First-principles data

Compound; Symmetry; Case; Method; Result
orthorhombic Pt₁₀CdIn; Cmmm; +0.8% biaxial strain in the (001) plane; r2SCAN; volume per atom 16.0 A^3/atom
Pt3Ni4Ge4; P3m1; -; PBEsol; enthalpy of formation -0.31 eV per atom
cubic Hf₃TaN; Pm3̄m; -; r2SCAN; volume per atom 17.4 A^3/atom
rhombohedral Sc₂Ir₃In₂; R3m; -; MACE-MPA-0 (machine-learned potential); "elastic tensor component C44 52.10 GPa; ν (Hill average) 0.318; aggregate compressional wave velocity V_P 4.163 km s⁻¹; isotropic aggregate V_S 2.149 km s⁻¹; θ_D^el 269.5 K"